Calculated properties

Q: What does B3LYP-D4/C-PCM with no outer waters give for aqueous [Ca(C2H4O7P2)(H2O)5]²⁻ (pentagonal bipyramidal, singlet, ligand bound by 2 phosphoryl O, protonated at alcohol O; ligand, in any protonation state: 1-hydroxyethane-1,1-diphosphonate)?
A: The O-H bond length of the most positive H is 0.969 Å, the zero-point energy is 538.4 kJ/mol and the coordination number of Ca is 7.

Task: estimate the B3LYP-D4/C-PCM with no outer waters result for the monocation [Sn(HSO4)(H2O)4]⁺ in water solution (roughly square pyramidal, singlet, ligand bound by 1 sulfuryl O, protonated at sulfuryl O; ligand, in any protonation state: sulfate).
Answer: O-H bond length of the most positive H 0.974 Å, zero-point energy 331.3 kJ/mol and coordination number of Sn 5

Task: estimate the B3LYP-D4/C-PCM with no outer waters result for aqueous [Ce(C6H5O3)(H2O)6]²⁺ (dodecahedral, doublet, ligand bound by 1 carbonyl O and 1 phenolic O; ligand, in any protonation state: maltolate).
Answer: O-H bond length of the most positive H 0.970 Å, zero-point energy 635.1 kJ/mol and coordination number of Ce 8

Q: What does B3LYP-D4/C-PCM with no outer waters give for the aqueous [MoO(C2O4)(OH)(H2O)2] complex (distorted octahedral, doublet, ligand bound by 2 carboxyl O; ligand, in any protonation state: oxalate)?
A: The O-H bond length of the most positive H is 0.974 Å, the zero-point energy is 242.8 kJ/mol and the coordination number of Mo is 6.

Task: estimate the B3LYP-D4/C-PCM with no outer waters result for aqueous [WOF4(OH)]²⁻ (octahedral, doublet).
Answer: O-H bond length of the most positive H 0.970 Å, zero-point energy 60.0 kJ/mol and coordination number of W 6